Computed values

bare W(110), reaction [C4H7O]* + MoOCl4 → Cl* + [C4H7O]MoOCl3* at a full inhibitor layer of butanal (bound by butanal → C4H7O* + ½ H2; 4.0 per nm²), 1.48 nm² cell, gas at 10 Pa
functional: transition-state theory on optB88-vdW//r2SCAN+rVV10
remark: not checked against measurements; from a constrained structure, not a true saddle; the adsorbed precursor is ionized, so this holds only at about one per cell; the product can fall back, so it assumes a further step that takes 1 s; the top may be a constrained point on the way into the layer; with estimated vibrations
log10 of the net turnover frequency in s⁻¹ at 250 °C, neglecting competing reactions: -0.2
log10 of the net turnover frequency in s⁻¹ at 400 °C, neglecting competing reactions: -3.3
log10 of the net turnover frequency in s⁻¹ at 550 °C, neglecting competing reactions: -5.2

a-Si3N4 with 4.3 NH2/nm² and 4.3 NH/nm², reaction N-H* + Hf(NMe2)4 → N-Hf(NMe2)3* + HNMe2 (Hf(NMe2)4 = tetrakis(dimethylamido)hafnium) at a full inhibitor layer of 1,2,4-triazole (bound by triazole + NH2* → C2H2N3* + NH3; 3.4 per nm²), less one molecule per cell,, surface cell area 1.16 nm², p = 10 Pa
functional: transition-state theory on optB88-vdW//r2SCAN+rVV10
remark: not checked against measurements; its edge-sharing tetrahedra may be unusually reactive; one patch of a glass that a learned potential made; the slab has a lower form; with estimated vibrations
log10 of the net turnover frequency in s⁻¹ at 150 °C, neglecting competing reactions: -2.4
log10 of the net turnover frequency in s⁻¹ at 250 °C, neglecting competing reactions: -3.1
log10 of the net turnover frequency in s⁻¹ at 350 °C, neglecting competing reactions: -3.6

bare TiN(100), reaction Ru(dmbd)(CO)3 → Ru(dmbd)(CO)2* + CO* (Ru(dmbd)(CO)3 = tricarbonyl(2,3-dimethylbutadiene)ruthenium) at a full inhibitor layer of ethanol (bound by EtOH → C2H5O* + ½ H2; 6.7 per nm²), less one molecule per cell,, 1.78 nm² cell, gas at 10 Pa
functional: transition-state theory on rev-vdW-DF2//r2SCAN+rVV10
remark: not checked against measurements; its electronic state is in doubt; the product can fall back, so it assumes a further step that takes 1 s; with estimated vibrations
log10 of the net turnover frequency in s⁻¹ at 150 °C, neglecting competing reactions: -22.6
log10 of the net turnover frequency in s⁻¹ at 250 °C, neglecting competing reactions: -21.1
log10 of the net turnover frequency in s⁻¹ at 350 °C, neglecting competing reactions: -20.3

clean Ru(0001), reaction MoO2Cl2 → MoO2Cl* + Cl* at a full inhibitor layer of butylphosphonic acid (bound by BuPO3H2 → PC4H10O3* + ½ H2; 5.7 per nm²), surface cell area 1.57 nm², p = 10 Pa
functional: transition-state theory on optB88-vdW//r2SCAN+rVV10
remark: not checked against measurements; an inhibitor lifts off the surface, over an unknown barrier; includes a rearrangement of the surface; the adsorbed precursor is ionized, so this holds only at about one per cell; the inhibitors move aside, over an unknown barrier; the product can fall back, so it assumes a further step that takes 1 s; the reference layer relaxed to a lower form; the top may be a constrained point on the way into the layer; with estimated vibrations
log10 of the net turnover frequency in s⁻¹ at 250 °C, neglecting competing reactions: -10.7
log10 of the net turnover frequency in s⁻¹ at 400 °C, neglecting competing reactions: -11.3
log10 of the net turnover frequency in s⁻¹ at 550 °C, neglecting competing reactions: -11.7

amorphous SiO2 with 4.1 OH per nm², reaction O-[C5H13O2Si]* + Hf(NMe2)4 → O-Hf(NMe2)3* + [C5H13O2Si]NMe2 (Hf(NMe2)4 = tetrakis(dimethylamido)hafnium) at a full inhibitor layer of trimethoxy(propyl)silane (bound by Si(nPr)(OMe)3 + H* → SiC5H13O2* + CH4O; 2.8 per nm²), 1.45 nm² cell, gas at 10 Pa
functional: transition-state theory on rev-vdW-DF2//r2SCAN+rVV10
remark: not checked against measurements; one patch of a glass that a learned potential made; the slab has a lower form; with estimated vibrations
log10 of the net turnover frequency in s⁻¹ at 150 °C, neglecting competing reactions: -35.2
log10 of the net turnover frequency in s⁻¹ at 250 °C, neglecting competing reactions: -29.5
log10 of the net turnover frequency in s⁻¹ at 350 °C, neglecting competing reactions: -25.6

amorphous Ta2O5 with 4.7 OH per nm², reaction Mo(cht)(CO)3 → Mo(cht)(CO)2* + CO (Mo(cht)(CO)3 = tricarbonyl(cycloheptatriene)molybdenum), 1.27 nm² cell, gas at 10 Pa
functional: transition-state theory on ωB97M-V//r2SCAN+rVV10
remark: r2SCAN+rVV10 missed its lab check on sticking probabilities; one patch of a glass that a learned potential made; other bonds change too; the slab has a lower form
log10 of the net turnover frequency in s⁻¹ at 150 °C, neglecting competing reactions: -6.5
log10 of the net turnover frequency in s⁻¹ at 250 °C, neglecting competing reactions: -4.8
log10 of the net turnover frequency in s⁻¹ at 350 °C, neglecting competing reactions: -4.4
log10 of the net turnover frequency in s⁻¹ at 450 °C, neglecting competing reactions: -4.2

amorphous Al2O3 with 7.2 OH per 100 Å² of surface, reaction [C5H9O2]* + MoO2Cl2 → Cl* + [C5H9O2]MoO2Cl at a full inhibitor layer of pivalic acid (bound by tBuCOOH + OH* → C5H9O2* + H2O; 3.6 per nm²), less one molecule per cell,, surface cell area 1.11 nm², p = 10 Pa
functional: transition-state theory on ωB97M-V//r2SCAN+rVV10
remark: not checked against measurements; from a constrained structure, not a true saddle; one patch of a glass that a learned potential made; the products lie above the transition state; the slab has a lower form; with estimated vibrations
log10 of the net turnover frequency in s⁻¹ at 250 °C, neglecting competing reactions: -8.6
log10 of the net turnover frequency in s⁻¹ at 400 °C, neglecting competing reactions: -6.7
log10 of the net turnover frequency in s⁻¹ at 550 °C, neglecting competing reactions: -5.5

bare Co(0001), reaction TiCl4 → TiCl3* + Cl*, 0.84 nm² cell, gas at 10 Pa
functional: transition-state theory on rev-vdW-DF2//r2SCAN+rVV10
remark: this method missed its lab check on sticking probabilities; the product can fall back, so it assumes a further step that takes 1 s
log10 of the net turnover frequency in s⁻¹ at 150 °C, neglecting competing reactions: 0.4
log10 of the net turnover frequency in s⁻¹ at 250 °C, neglecting competing reactions: 0.4
log10 of the net turnover frequency in s⁻¹ at 350 °C, neglecting competing reactions: 0.4
log10 of the net turnover frequency in s⁻¹ at 450 °C, neglecting competing reactions: 0.4

bare Cu(111), reaction Ru(EtCp)2 → C14H17Ru* + H* (by C-H scission; Ru(EtCp)2 = bis(ethylcyclopentadienyl)ruthenium) at a full inhibitor layer of aniline (bound by aniline → C6H6N* + ½ H2; 5.4 per nm²), less one molecule per cell,, 1.48 nm² cell, gas at 10 Pa
functional: transition-state theory on rev-vdW-DF2//r2SCAN+rVV10
remark: not checked against measurements; assumes that the H is carried off; with estimated vibrations
log10 of the net turnover frequency in s⁻¹ at 150 °C, neglecting competing reactions: -21.2
log10 of the net turnover frequency in s⁻¹ at 250 °C, neglecting competing reactions: -17.3
log10 of the net turnover frequency in s⁻¹ at 350 °C, neglecting competing reactions: -14.5

clean Mo(110), reaction Hf(NMe2)4 → C8H23HfN4* + H* (by C-H scission; Hf(NMe2)4 = tetrakis(dimethylamido)hafnium) at a full inhibitor layer of butylphosphonic acid (bound by BuPO3H2 → PC4H10O3* + ½ H2; 5.9 per nm²), less one molecule per cell,, surface cell area 1.54 nm², p = 10 Pa
functional: transition-state theory on r2SCAN+rVV10
remark: not checked against measurements; a structure isn't fully relaxed; from a constrained structure, not a true saddle; the final products' energy is unknown; the inhibitors move aside, over an unknown barrier; the reference layer relaxed to a lower form; with estimated vibrations
log10 of the net turnover frequency in s⁻¹ at 150 °C, neglecting competing reactions: -81.3
log10 of the net turnover frequency in s⁻¹ at 250 °C, neglecting competing reactions: -67.0
log10 of the net turnover frequency in s⁻¹ at 350 °C, neglecting competing reactions: -57.2

amorphous HfO2 with 6.7 OH per nm², reaction [C4H10N]* + HfCl4 → Cl* + [C4H10N]HfCl3 at a full inhibitor layer of butylamine (bound by BuNH2 + OH* → C4H10N* + H2O; 4.2 per nm²), 1.19 nm² cell, gas at 10 Pa
functional: transition-state theory on optB88-vdW//r2SCAN+rVV10
remark: not checked against measurements; one patch of a glass that a learned potential made; with estimated vibrations
log10 of the net turnover frequency in s⁻¹ at 150 °C, neglecting competing reactions: -2.2
log10 of the net turnover frequency in s⁻¹ at 250 °C, neglecting competing reactions: -2.1
log10 of the net turnover frequency in s⁻¹ at 350 °C, neglecting competing reactions: -2.0

hydroxylated m-ZrO2(-111) with 4.5 bridging OH/nm², reaction O-H* + MoO2Cl2 → O-MoO2Cl* + HCl at a full inhibitor layer of (dimethylamino)trimethylsilane (bound by SiMe3(NMe2) + H* → SiC3H9* + C2H7N; 3.0 per nm²), surface cell area 1.33 nm², p = 10 Pa
functional: transition-state theory on r2SCAN+rVV10
remark: not checked against measurements; from a constrained structure, not a true saddle; the top may be a constrained point on the way into the layer; with estimated vibrations
log10 of the net turnover frequency in s⁻¹ at 250 °C, neglecting competing reactions: -10.0
log10 of the net turnover frequency in s⁻¹ at 400 °C, neglecting competing reactions: -8.1
log10 of the net turnover frequency in s⁻¹ at 550 °C, neglecting competing reactions: -6.8

AlN(0001), with NH2 on three in four of the top Al atoms and NH3 on the rest, reaction Mo(MeCp)(CO)2(NO) → Mo(MeCp)(CO)(NO)* + CO (Mo(MeCp)(CO)2(NO) = dicarbonyl(methylcyclopentadienyl)(nitrosyl)molybdenum), 1.00 nm² cell, gas at 10 Pa
functional: transition-state theory on rev-vdW-DF2//r2SCAN+rVV10
remark: this method missed its lab check on sticking probabilities; the polar slab has an unscreened field
log10 of the net turnover frequency in s⁻¹ at 150 °C, neglecting competing reactions: -15.4
log10 of the net turnover frequency in s⁻¹ at 250 °C, neglecting competing reactions: -12.6
log10 of the net turnover frequency in s⁻¹ at 350 °C, neglecting competing reactions: -10.8
log10 of the net turnover frequency in s⁻¹ at 450 °C, neglecting competing reactions: -9.4

amorphous MoO3 with 4.1 OH/nm² (model of the native oxide on Mo), reaction O-H* + Ru(tmm)(CO)3 → O-Ru(CO)3(tmm·H)* (Ru(tmm)(CO)3 = tricarbonyl(trimethylenemethane)ruthenium) at a full inhibitor layer of acetic acid (bound by AcOH + OH* → C2H3O2* + H2O; 4.1 per nm²), less one molecule per cell,, surface cell area 1.46 nm², p = 10 Pa
functional: transition-state theory on r2SCAN+rVV10
remark: not checked against measurements; a structure isn't fully relaxed; from a constrained structure, not a true saddle; one patch of a glass that a learned potential made; the product can fall back, so it assumes a further step that takes 1 s; the reference layer relaxed to a lower form; with estimated vibrations
log10 of the net turnover frequency in s⁻¹ at 150 °C, neglecting competing reactions: -6.8
log10 of the net turnover frequency in s⁻¹ at 250 °C, neglecting competing reactions: -8.0
log10 of the net turnover frequency in s⁻¹ at 350 °C, neglecting competing reactions: -8.9

H-terminated Si0.5Ge0.5(100)-(2×1) (one H per dimer atom), reaction Ge-H* + Si2H6 → Ge-SiH3* + SiH4, surface cell area 1.22 nm², p = 10 Pa
functional: transition-state theory on optB88-vdW//r2SCAN+rVV10
remark: r2SCAN+rVV10 missed its lab check on sticking probabilities; one random arrangement of the alloy; with estimated vibrations
log10 of the net turnover frequency in s⁻¹ at 150 °C, neglecting competing reactions: -19.1
log10 of the net turnover frequency in s⁻¹ at 250 °C, neglecting competing reactions: -15.3
log10 of the net turnover frequency in s⁻¹ at 350 °C, neglecting competing reactions: -12.6
log10 of the net turnover frequency in s⁻¹ at 450 °C, neglecting competing reactions: -10.7

clean TiSi2(001) with the C54 structure, reaction Ru(chd)(CO)3 → Ru(CO)3* + chd* (with further changes of bonds; Ru(chd)(CO)3 = tricarbonyl(1,3-cyclohexadiene)ruthenium), surface cell area 1.57 nm², p = 10 Pa
functional: transition-state theory on rev-vdW-DF2//r2SCAN+rVV10
remark: this method missed its lab check on sticking probabilities; a lower path may exist; includes a rearrangement of the surface; other bonds change too; the adsorbed molecule has a nearly broken bond; the product can fall back, so it assumes a further step that takes 1 s; the slab has a lower form
log10 of the net turnover frequency in s⁻¹ at 150 °C, neglecting competing reactions: -1.8
log10 of the net turnover frequency in s⁻¹ at 250 °C, neglecting competing reactions: -0.9
log10 of the net turnover frequency in s⁻¹ at 350 °C, neglecting competing reactions: -0.4
log10 of the net turnover frequency in s⁻¹ at 450 °C, neglecting competing reactions: 0.1

OH-terminated 4H-SiC(0001) (one OH per surface Si atom), reaction O-H* + HfCl4 → O-HfCl3* + HCl, surface cell area 0.98 nm², p = 10 Pa
functional: transition-state theory on HSE06-D3(BJ)//r2SCAN+rVV10
remark: r2SCAN+rVV10 missed its lab check on sticking probabilities; an unconfirmed saddle; on the hexagonally stacked one of this polytype's two terraces; with estimated vibrations
log10 of the net turnover frequency in s⁻¹ at 150 °C, neglecting competing reactions: 4.2
log10 of the net turnover frequency in s⁻¹ at 250 °C, neglecting competing reactions: 4.1
log10 of the net turnover frequency in s⁻¹ at 350 °C, neglecting competing reactions: 4.1
log10 of the net turnover frequency in s⁻¹ at 450 °C, neglecting competing reactions: 4.0